Simulation summary

K2SnHfSe4 [P2/m], neutral potassium vacancy (V(K)) (site 2 of 2), periodic cell with 32 atoms by PBEsol => calculated gap between filled and empty levels 0.000 eV
NbWMo2C2 [P2_1], neutral hydrogen interstitial (H(i)), 24 atoms per supercell, pure elements as reference by PBEsol => defect formation energy -0.09 eV